Computed values

Within r2SCAN-D4/SMD//B3LYP-D4 with 12 explicit outer waters, the reaction [Ce(SO4)(H2O)7]²⁺ + SO4²⁻ ⇌ [Ce(SO4)2(H2O)5] + 2 H2O in aqueous solution (ligand, in any protonation state: sulfate) (remark: the same calculation in ωB97M-V/SMD missed its lab check; the method's mean absolute error on like measurements is 2.9 log units) is found to have a log10 of the binding constant at 25 °C of 9.1.